DFT results

A (010) slab of copper phosphide CuP4 in P21/c, monoclinic (9.7 Å film) was studied in v2-sregTM, where its work function Φ equals 5.1 eV.
Substitutional Te on the As site (site 1 of 3) in ordered Ga0.8Al0.2As in I-4m2, tetragonal (1 in 15) was studied in r2SCAN+SOC (remark: doubtful: it includes the strain energy of another functional's geometry), where its ΔE_sub equals 1.5 eV.
A neutral Ru-site vacancy in RuCo4Ni2 intermetallic in I4mm, tetragonal (35-atom cell, from the pure elements) was studied in MACE-MPA-0 (machine-learned potential), where its formation enthalpy equals 0.8 eV.
BaVSnF6 in P1 was studied in DFT (PBEsol), where its lattice parameter a equals 4.959 Å, its cell parameter along the b axis equals 5.468 Å and its lattice parameter c equals 5.617 Å.
the (11-20) CCrNNb surface in R3m, rhombohedral (6.1 Å film) was studied in hybrid DFT (HSE06) (remark: doubtful: the run may have ended in a false, metastable or unconverged electronic or spin state), where its near-Fermi-level density of states (DOS, window half-width ≈ 0.2 eV) equals 0.216 states/eV per atom, its spin polarization near the Fermi level equals -9.55 % and its highest spin moment of any atom equals 2.162 μB.
Substitutional B on the N site (site 2 of 2) in C3N4Ti7 in R-3m, rhombohedral (25% B) was studied in rVV10, where its near-Fermi-level density of states (DOS, window half-width ≈ 0.4 eV) equals 0.354 states/eV per atom.
Within optB88-vdW, the (100) perovskite CrInO3 surface (10.7 Å film) (remark: not the ground state) is found to have an electron affinity χ of 4.8 eV.
Within DFT (r2SCAN), the (001) orthorhombic perovskite CoF3Na surface (10.7 Å film) (remark: not the ground state) is found to have an electron affinity χ of 3.4 eV.